Computed values

Task: estimate the DFT (r2SCAN) result for CoNi3Si8 (Pmmm) (+1.5% biaxial strain parallel to (001)) (remark: doubtful).
Answer: E(ε) − E(0) 5.969 meV atom⁻¹

Q: What does DFT-LDA give for CsNSe (Amm2)?
A: The lowest q = 0 optical phonon frequency ν_opt (minus sign if imaginary) is 68.75 1/cm.

Task: estimate the optB88-vdW result for AuAgCd2 (Fm-3m) (keeping the AuAgZn2 lattice).
Answer: lowest q = 0 optical phonon frequency ν_opt (minus sign if imaginary) 131.8 1/cm

Task: estimate the r2SCAN+rVV10 result for Ge2Al2Se5 (P-3m1) (remark: doubtful: it includes the strain energy of another functional's geometry).
Answer: formation energy per atom -0.6 eV/atom

Task: estimate the DFT (PBEsol) result for a sheet of CoCrCl6.
Answer: a 5.805 Å, mean nearest-neighbor separation 2.241 Å, vertical distance between the top and bottom atoms 2.574 Å, minimum first-shell coordination distance d_min of Cl 2.231 Å and maximum first-shell Cl–neighbour separation r_max 2.313 Å

Task: estimate the TPSS result for WSSe (P2/m).
Answer: electronic DOS in a window of about ±0.2 eV centered on the Fermi energy 0.391 states/eV per atom

Task: estimate the DFT-LDA result for InGaSe2 (I222) (+3.6% biaxial strain parallel to (001)).
Answer: computed bandgap 0.2 eV

Task: estimate the DFT-LDA result for BiSbSTe2 (R3m) (remark: without LO-TO splitting).
Answer: ω_max(Γ) 199 1/cm

Q: What does DFT (r2SCAN) give for a two-dimensional crystal of Sn3Se4S2 (uniaxially strained in-plane by -1%, normal to a shortest lattice vector)?
A: The IP is 6.5 eV.

Q: What does DFT (PBE) give for Hf3Nb3Si2 (R32)?
A: The electronic DOS in a window of about ±0.2 eV centered on the Fermi energy is 1.204 states/eV per atom.

Q: What does DFT-LDA give for FeCoPd2B4 (Pm)?
A: The electronic DOS in a window of about ±0.2 eV centered on the Fermi energy is 0.300 states/eV per atom.

Q: What does DFT-LDA give for Li5InN2Te (P4/mmm)?
A: The atomic volume is 16 Å³/atom.

Q: What does DFT (PBE) give for CaGa2 (P6_3/mmc) (under 0.5 GPa)?
A: The electronic DOS in a window of about ±0.2 eV centered on the Fermi energy is 0.139 states/eV per atom.

Task: estimate the DFT (PBEsol) result for LiAgTa2O6 (R3).
Answer: average electron effective mass 0.85 m0

Task: estimate the PBEsol+D3(BJ) result for Li2CdSiS4 (I-4).
Answer: average electron effective mass 0.40 m0

Task: estimate the DFT (r2SCAN) result for Mn2AsPO8 (Pc).
Answer: largest atomic spin magnetic moment 3.770 μ_B